## Pa₂GeS₆ (Pnnm)
r2SCAN+rVV10 results
main component V_zz of the EFG tensor at Pa: 9.89 ×10²¹ V/m²
(V_xx − V_yy)/V_zz at the Pa site: 0.02
main component V_zz of the EFG tensor at Ge: -2.15 ×10²¹ V/m²
(V_xx − V_yy)/V_zz at the Ge site: 0.17
abs(C_Q) for Ge: 10.2 MHz
max. NQR freq. (Ge): 1.70 MHz

## Ti6Ni5Ru (C2/m)
DFT (r2SCAN) results
main component V_zz of the EFG tensor at Ru: -4.05 ×10²¹ V/m²
(V_xx − V_yy)/V_zz at the Ru site: 0.12
abs(C_Q) for Ru: 45.1 MHz
max. NQR freq. (Ru): 13.5 MHz

## Sc₃Mg₄In (Immm)
DFT (r2SCAN) results
main component V_zz of the EFG tensor at In: -11.8 ×10²¹ V/m²
(V_xx − V_yy)/V_zz at the In site: 0.25
abs(C_Q) for In: 221 MHz
max. NQR freq. (In): 36.7 MHz

## Mg₂OSe (Pmmn)
DFT (r2SCAN) results
main component V_zz of the EFG tensor at O: -0.61 ×10²¹ V/m²
(V_xx − V_yy)/V_zz at the O site: 0.34
abs(C_Q) for O: 0.379 MHz
max. NQR freq. (O): 0.111 MHz
main component V_zz of the EFG tensor at Se: 3.44 ×10²¹ V/m²
(V_xx − V_yy)/V_zz at the Se site: 0.29

## NiScF₅ (C2/c)
r2SCAN+U results
main component V_zz of the EFG tensor at Ni: 3.55 ×10²¹ V/m²
(V_xx − V_yy)/V_zz at the Ni site: 0.52
abs(C_Q) for Ni: 13.9 MHz
max. NQR freq. (Ni): 7.25 MHz
main component V_zz of the EFG tensor at Sc: -5.58 ×10²¹ V/m²
(V_xx − V_yy)/V_zz at the Sc site: 0.63

## CaYPd₄Ge₂ (P-6m2)
DFT (r2SCAN) results
main component V_zz of the EFG tensor at Ca: -1.73 ×10²¹ V/m²
(V_xx − V_yy)/V_zz at the Ca site: 0.00
abs(C_Q) for Ca: 1.71 MHz
max. NQR freq. (Ca): 0.367 MHz
main component V_zz of the EFG tensor at Y: -3.60 ×10²¹ V/m²
(V_xx − V_yy)/V_zz at the Y site: 0.00

## RbTlMgCl₆ (P312)
r2SCAN+rVV10 results
main component V_zz of the EFG tensor at Rb: -2.58 ×10²¹ V/m²
(V_xx − V_yy)/V_zz at the Rb site: 0.00
abs(C_Q) for Rb: 8.32 MHz
max. NQR freq. (Rb): 4.16 MHz
main component V_zz of the EFG tensor at Tl: 1.19 ×10²¹ V/m²
(V_xx − V_yy)/V_zz at the Tl site: 0.00

## La₃Pt₂Si₂N₃ (I4/mmm)
DFT (r2SCAN) results
main component V_zz of the EFG tensor at Si: -3.40 ×10²¹ V/m²
(V_xx − V_yy)/V_zz at the Si site: 0.00

## Cs₄AsH (C2/c)
r2SCAN+rVV10 results
main component V_zz of the EFG tensor at As: 5.83 ×10²¹ V/m²
(V_xx − V_yy)/V_zz at the As site: 0.18
abs(C_Q) for As: 43.8 MHz
max. NQR freq. (As): 22.0 MHz
main component V_zz of the EFG tensor at H: 0.04 ×10²¹ V/m²
(V_xx − V_yy)/V_zz at the H site: 0.32

## Na₂Cu₂(P₂O₇)F₂ (C2/c)
r2SCAN+U results
main component V_zz of the EFG tensor at Na: -0.60 ×10²¹ V/m²
(V_xx − V_yy)/V_zz at the Na site: 0.83
abs(C_Q) for Na: 1.52 MHz
max. NQR freq. (Na): 0.844 MHz
main component V_zz of the EFG tensor at Cu: -20.2 ×10²¹ V/m²
(V_xx − V_yy)/V_zz at the Cu site: 0.30

## PrMo₆Se₈ (R-3)
DFT (r2SCAN) results
main component V_zz of the EFG tensor at Mo: -3.39 ×10²¹ V/m²
(V_xx − V_yy)/V_zz at the Mo site: 0.57
abs(C_Q) for Mo: 1.80 MHz
max. NQR freq. (Mo): 0.512 MHz

## KTlAl₂Br₈ (R-3)
r2SCAN+rVV10 results
main component V_zz of the EFG tensor at Al: -0.38 ×10²¹ V/m²
(V_xx − V_yy)/V_zz at the Al site: 0.00
abs(C_Q) for Al: 1.33 MHz
max. NQR freq. (Al): 0.399 MHz